Computed values

HSE predicts that the (10-10) surface of TaZn3 (P63/mmc) (11.9 Å film) has a density of states within about 0.2 eV of the Fermi level of 0.322 states/eV per atom. HSE gives the (101̄0) surface of trigonal HfZr₂Co₃ (P3̄m1, trigonal) (film thickness 3.8 Å) a density of states within about 0.2 eV of the Fermi level of 0.379 states/eV per atom, a spin polarisation near the Fermi level of 50.17 % and a largest spin moment on one atom of 1.632 μB. GGA-PBEsol predicts that the (100) surface of tetragonal Zr₅GaSn₂ (I4/mcm, tetragonal) (film thickness 11.1 Å) has a density of states within about 0.2 eV of the Fermi level of 1.048 states/eV per atom. r²SCAN predicts that the (112̄0) surface of hexagonal ZrNiCuAl (P6̄m2, hexagonal) (film thickness 4.1 Å) has a density of states within about 0.2 eV of the Fermi level of 0.703 states/eV per atom. r²SCAN+SOC predicts that rhombohedral Y₄PtZn₂Al (R3̄m, rhombohedral) has a density of states within about 0.2 eV of the Fermi level of 0.482 states/eV per atom. HSE gives the (110) surface of cubic AgAuSn (F4̄3m, cubic) (film thickness 13.6 Å) a density of states within about 0.2 eV of the Fermi level of 0.376 states/eV per atom. r²SCAN gives the (0001) surface of rhombohedral Pt₃AuSb₈ (R3̄, rhombohedral) (film thickness 7.5 Å) a density of states within about 0.2 eV of the Fermi level of 0.675 states/eV per atom. GGA-PBEsol gives the (001) surface of monoclinic Au₄Cu₂Zn₃ (C2/m, monoclinic) (film thickness 5.9 Å) (remark: doubtful: the k-mesh, or the interpolation on it, may be too coarse) a density of states within about 0.2 eV of the Fermi level of 0.316 states/eV per atom. BEEF-vdW predicts that the (110) surface of tetragonal HfPd₂In (P4/mmm, tetragonal) (film thickness 9.5 Å) has a density of states within about 0.2 eV of the Fermi level of 0.581 states/eV per atom. HSE12s gives the (100) surface of tetragonal Nb₆PtGa (I4/mmm, tetragonal) (film thickness 7.1 Å) a density of states within about 0.2 eV of the Fermi level of 0.900 states/eV per atom. LDA+SOC gives the (0001) surface of hexagonal close-packed tin (film thickness 16.0 Å) a density of states within about 0.2 eV of the Fermi level of 0.575 states/eV per atom. HSE gives the (11-20) surface of InSnBi (P3m1) (8.5 Å film) (remark: doubtful) a density of states within about 0.2 eV of the Fermi level of 0.426 states/eV per atom. HSE predicts that the (112̄0) surface of rhombohedral SrRhZnIn (R3m, rhombohedral) (film thickness 6.6 Å) has a density of states within about 0.2 eV of the Fermi level of 0.517 states/eV per atom. r²SCAN+SOC gives the (101̄0) surface of rhombohedral ScZrN₂ (R3̄m, rhombohedral) (film thickness 9.2 Å) a density of states within about 0.2 eV of the Fermi level of 0.340 states/eV per atom. mBEEF gives the (100) surface of tetragonal Sr₂Cu (I4/mmm, tetragonal) (film thickness 9.5 Å) a density of states within about 0.2 eV of the Fermi level of 0.938 states/eV per atom. r²SCAN gives the (112̄0) surface of hexagonal ordered ScTe₀.₅Se₀.₅ (P6̄m2, hexagonal) (film thickness 9.7 Å) a density of states within about 0.2 eV of the Fermi level of 0.709 states/eV per atom. HSE gives the (110) surface of cubic RuPtZnAl (F4̄3m, cubic) (film thickness 12.7 Å) (remark: doubtful) a density of states within about 0.2 eV of the Fermi level of 0.299 states/eV per atom. r²SCAN+rVV10 predicts that the (110) surface of Ru3GeSi2 (P4/mmm) (8.3 Å film) has a density of states within about 0.2 eV of the Fermi level of 0.446 states/eV per atom. r²SCAN+rVV10 predicts that a two-dimensional crystal of 1T-cobalt diselenide (1-layer) has a density of states within about 0.2 eV of the Fermi level of 0.689 states/eV per atom. mBEEF gives the (101̄0) surface of hexagonal Y₃PdAl₃Si₂ (P6̄2m, hexagonal) (film thickness 11.8 Å) a density of states within about 0.2 eV of the Fermi level of 0.255 states/eV per atom. HISS predicts that the (110) surface of monoclinic FeIr₂Ni₈ (C2/m, monoclinic) (film thickness 3.4 Å) has a density of states within about 0.2 eV of the Fermi level of 0.244 states/eV per atom, a spin polarisation near the Fermi level of 8.89 % and a largest spin moment on one atom of 3.392 μB. MS-PBEl predicts that orthorhombic ordered HfZr₀.₅Ti₀.₅N (Amm2, orthorhombic) has a density of states within about 0.2 eV of the Fermi level of 0.432 states/eV per atom. r²SCAN+SOC predicts that the (110) surface of tetragonal Ta₅W₃ (P4/mmm, tetragonal) (film thickness 11.4 Å) has a density of states within about 0.2 eV of the Fermi level of 0.841 states/eV per atom. v2-sregTM gives the (001) surface of tetragonal MgYSc (P4/nmm, tetragonal) (film thickness 13.8 Å) a density of states within about 0.2 eV of the Fermi level of 2.077 states/eV per atom. HISS predicts that the (11-20) surface of CoPt2Ni (R-3m) (8.0 Å film) has a density of states within about 0.2 eV of the Fermi level of 0.238 states/eV per atom, a spin polarisation near the Fermi level of -31.56 % and a largest spin moment on one atom of 2.458 μB. r²SCAN predicts that monoclinic Ta₅Mo₃ (C2/m, monoclinic) has a density of states within about 0.2 eV of the Fermi level of 0.774 states/eV per atom. LDA gives tetragonal TiVAs (P4/nmm, tetragonal) a density of states within about 0.2 eV of the Fermi level of 0.834 states/eV per atom. BEEF-vdW predicts that the (110) surface of IrPdSi2 (Pmc21) (9.0 Å film) has a density of states within about 0.2 eV of the Fermi level of 0.410 states/eV per atom. HSE predicts that the (100) surface of CaNiCN (P4/nmm) (10.3 Å film) has a density of states within about 0.2 eV of the Fermi level of 0.276 states/eV per atom. GGA-PBEsol predicts that the (110) surface of tetragonal TiRh₄Al₅ (P4/mmm, tetragonal) (film thickness 8.3 Å) has a density of states within about 0.2 eV of the Fermi level of 0.529 states/eV per atom. r²SCAN+SOC gives the (100) surface of tetragonal YAu₂Ga₂ (P4/nmm, tetragonal) (film thickness 4.3 Å) (remark: doubtful: the cells may differ in a second way, such as a distortion that only some of them made, so their differences needn't come from the stated change) a density of states within about 0.2 eV of the Fermi level of 0.652 states/eV per atom. SG4 predicts that tetragonal ScNiC₂ (P4/nmm, tetragonal) has a density of states within about 0.2 eV of the Fermi level of 0.426 states/eV per atom.